DFT results

Task: estimate the collision-limit rate theory on ωB97M-V//ωB97X-D3(BJ) result for the gas-phase protolysis AlF3 + N2H4 → Al(NH2NH)F2 + HF (remark: this method missed its lab check on rates; no saddle was found, and the real rate may be far lower; the pair may be trapped as a complex).
Answer: log10 of an upper bound on the reaction probability per collision (100 °C, high-pressure limit) -9.3, log10 of an upper bound on the reaction probability per collision (200 °C, high-pressure limit) -7.4, log10 of an upper bound on the reaction probability per collision (300 °C, high-pressure limit) -6.1 and log10 of an upper bound on the reaction probability per collision (400 °C, high-pressure limit) -5.2

Q: What does rev-vdW-DF2 give for the (100) facet of δ-Ni2Si (b < a < c setting), Ni-terminated, with adsorbed CH3 (cell cross-section 1.05 nm^2)?
A: The work function (9.6 per nm²) is 4.46 eV and the mean Bader charge per adsorbate (9.6 per nm²) is -0.38 e.